DFT results

K2BaSi4 (space group Ima2) / HSE03 / theoretical energy band gap: 1.50 eV
tetragonal NaTiO₃ (space group P4mm) / r2SCAN meta-GGA / atomic volume: 13.0 Å³/atom
Li2VScO4 (space group P2/m) / DFT (PBEsol) / magnetic moment per atom: 0.25 μ_B/atom
trigonal TiPtSe₂Te₂ (space group P3̄m1), under an applied pressure of 2 GPa / HSE06 hybrid DFT / maximum site-projected spin moment: 0.257 Bohr magnetons
hexagonal HfNi₆Ge₃Si₃ (space group P6̄m2) / PET-OMat-S (machine-learned potential) / heat of formation: -0.40 eV/atom
orthorhombic Ta₈N₅ (space group Cmmm) / optB86b-vdW / D(E) averaged from about 0.4 eV below to about 0.4 eV above EF: 0.472 states/eV per atom
rhombohedral PbZnSiS₄ (space group R3m), under an applied pressure of 3 GPa / PBE+D3(BJ) / D(E) averaged from about 0.2 eV below to about 0.2 eV above EF: 0.276 states/eV per atom
monoclinic PtSSe (space group C2/m), (010)-plane biaxial strain: +1.5% / DFT-LDA (remark: doubtful: the result may owe much to the strain of another method's geometry) / D(E) averaged from about 0.2 eV below to about 0.2 eV above EF: 0.161 states/eV per atom
3C-SiC (space group F-43m), +1.5% biaxial strain in the (001) plane / HSE06@PBE / theoretical energy band gap: 2.00 eV [lab value: unstrained SiC (β, sphalerite, F-43m): band gap 2.3 eV (298 K)]
monoclinic lead diselenite (PbSe₂O₅) (space group P2₁/c), uniaxial [010] strain of -1.5%, laterally clamped / r2SCAN+rVV10 / harmonic mean of the directional hole effective masses: 1.504 m0
NaLiSe2 (space group P-3m1) / r2SCAN meta-GGA / ρ: 3.456 g/cm3 / mean nearest-neighbour (NN) spacing: 2.661 Å / cell parameter a: 4.440 Å / unit-cell parameter c: 21.15 Å
Pt4GeSi3 (space group Pm) / MACE-MPA-0 (machine-learned potential) (remark: without LO-TO splitting) / highest phonon wavenumber at q = 0 (without LO–TO splitting): 365 1/cm
tungsten diselenide (WSe₂), 2D sheet, +2% equibiaxial in-plane strain / rSCAN / theoretical min. direct gap: 1.414 eV
hexagonal yttrium disilicide / DFT (PBEsol) / D(E) averaged from about 0.2 eV below to about 0.2 eV above EF: 0.618 states/eV per atom
rhombohedral Mo₃Cr₃Si₂ (space group R32), +1.5% [0001] uniaxial strain / CHGNet 0.3.0 (machine-learned potential) / atomic volume: 13.4 Å³/atom
tetragonal CaSnTi₂O₆ (space group P4/mmm) / revPBE / atomic volume: 12.2 Å³/atom